Simulation summary

Q: What does HSE06+D3(BJ) give for a neutral Pt vacancy (next to 3 S and 3 Se) in SnPt2SSe5 (space group P3m1) (36-atom cell, from the pure elements) (remark: doubtful: it includes the strain energy of another functional's geometry)?
A: The defect formation energy is 5.46 eV.

Q: What does optPBE-vdW give for ThNCl(100) (space group #129) (12.1 Å thick film)?
A: The surface energy is 1.04 J/m².

Task: estimate the optPBE-vdW result for Ge incorporated on the Te sublattice in MgTe (space group #216) (substituted fraction x = 1/16) (remark: doubtful: it includes the strain energy of another functional's geometry).
Answer: substitution energy 3.81 eV

Task: estimate the r²SCAN+rVV10 result for CdPbSe$_2$ (space group #160).
Answer: lattice constant a 4.207 Å and lattice constant c 23.32 Å

Task: estimate the DFT (PBEsol) result for In$_2$Co (space group #140).
Answer: bulk modulus 53 GPa

Q: What does r2SCAN meta-GGA give for a neutral Ge-on-Pd antisite in RhPdSrGe$_2$ (space group #129) (30-atom host supercell)?
A: The mean outward shift of the defect site's first shell of neighbours is 0.083 Å and the largest shift of a host atom is 0.111 Å.

Task: estimate the DFT (PBEsol) result for ScYTe$_4$ (space group #15).
Answer: energy of formation -1.11 eV per atom

Task: estimate the HSE06 hybrid DFT result for LaMg$_5$Sr$_4$ (space group #123) (remark: doubtful: it includes the strain energy of another functional's geometry).
Answer: energy of formation -0.06 eV per atom

Q: What does PET-OMat-S (machine-learned potential) give for Ca3Pd4Bi2 (space group C2/m)?
A: The lowest optical phonon at the zone centre (negative if imaginary) is 33.40 cm⁻¹.

Task: estimate the SCAN result for AlGeP (space group P3m1) (remark: doubtful: it includes the strain energy of another functional's geometry).
Answer: energy of formation -0.44 eV per atom

Task: estimate the r2SCAN meta-GGA result for Cs2CdPbO4 (space group P2/m).
Answer: energy of formation -1.27 eV per atom

Task: estimate the r²SCAN+D3(BJ)-ATM result for a freestanding sheet of BiSb$_3$Se$_4$Te$_2$ (space group #8) (1-layer-thick film).
Answer: electron affinity 4.59 eV

Task: estimate the MS-B86bl result for Pd incorporated on the Ta sublattice in wolframite TaInO$_4$ (space group #13) (substituted fraction x = 1/4) (remark: doubtful: it includes the strain energy of another functional's geometry).
Answer: substitution energy 10.05 eV

Task: estimate the r2SCAN meta-GGA result for Cu3Au-type Ir$_3$Ta(311) (4.7 Å thick film).
Answer: mean distance to the nearest neighbour 2.585 Å, distance between the film's outermost nuclei 3.426 Å and shortest distance between two atoms 2.566 Å

Task: estimate the HSE06 hybrid DFT result for Bi incorporated on the Nb sublattice in NbHf$_3$N$_4$ (space group #166) (substituted fraction x = 1/4).
Answer: density of states within about 0.4 eV of the Fermi level 0.262 states/eV per atom

Task: estimate the DFT (PBEsol) result for Hg$_2$AgI$_5$ (space group #1).
Answer: lattice constant a 7.111 Å, lattice constant b 7.227 Å and lattice constant c 7.808 Å